With r2SCAN+rVV10, we obtain for chalcopyrite SnMgSb2 an elastic shear modulus of 18 GPa and an E of 47 GPa.